DFT results

Sc₂Fe in I4/mmm, tetragonal / r²SCAN / electrons per atom (filled shells, Sc 3d): 1.9 / band centre from the Fermi level (filled shells, Sc 3d): -1.53 eV / electrons per atom (filled shells, Fe 3d): 7.0 / band centre from the Fermi level (filled shells, Fe 3d): -1.43 eV
RbMgUTe₃ in P2₁/m, monoclinic / r2SCAN+rVV10 shifted to the HSE06 gap / refractive index at 589 nm (at 35° from a): 2.12 / refractive index at 589 nm (along b): 2.14 / refractive index at 589 nm (at 19° from c): 2.39
YCu₃Zn₂ in Cmmm, orthorhombic / r²SCAN / interband ε2 (0.5 eV): 99 / interband ε2 (0.75 eV): 49 / interband ε2 (1 eV): 26 / interband ε2 (1.25 eV): 22 / interband ε2 (1.5 eV): 16 / interband ε2 (2 eV): 6.8
Ac₆ZnSi₂S₁₄ in P3, trigonal / r2SCAN+rVV10 / electrons per atom (filled shells, Zn 3d): 10 / band centre from the valence band top (filled shells, Zn 3d): -6.59 eV / electrons per atom (filled shells, Ac 6d): 1.8 / electrons per atom (filled shells, Ac 5f): 0.5 / band centre from the valence band top (filled shells, Ac 5f): -2.32 eV / electrons per atom (filled shells, Si 3p): 2.2